crystal  symmetry  system  method  theoretical band-gap energy [eV]
Ti₄W(010) surface  P2₁/m  9.1 Å film  HISS  0.00